Computed values

HSE06 run on BN in F-43m, Cu on B's site, charge -1, spin 1/2, about Cs symmetry, nucleus: B with 4 N at 1.51 to 1.59 Å, 2.58 Å from the atom with the most spin, mean of 2 alike, the lower in isotropic coupling's size of 2 such (remark: in a test radical the isotropic part was over 25% off the all-electron value) finished: smallest-magnitude principal value of the ¹¹B hyperfine tensor = -0.93 MHz, intermediate-magnitude principal value of the ¹¹B hyperfine tensor = -3.54 MHz, largest-magnitude principal value of the ¹¹B hyperfine tensor = -4.35 MHz, core-polarization contribution to the ¹¹B isotropic hyperfine coupling constant = 0.32 MHz
HSE06 run on α-quartz silicon(IV) oxide in P3_221, no. 154, pair made of boron on the silicon site and interstitial lithium, charge -1, spin 1/2, about C1 symmetry, nucleus: B with 4 O at 1.43 to 1.50 Å and 1 Li at 2.42 Å, part of the defect, 4.84 Å from the atom with the most spin (remark: this charge is never the stable one; in a test radical the isotropic part was over 25% off the all-electron value) finished: smallest-magnitude principal value of the ¹¹B hyperfine tensor = 0.22 MHz, intermediate-magnitude principal value of the ¹¹B hyperfine tensor = 0.36 MHz, largest-magnitude principal value of the ¹¹B hyperfine tensor = 1.40 MHz, core-polarization contribution to the ¹¹B isotropic hyperfine coupling constant = 0.04 MHz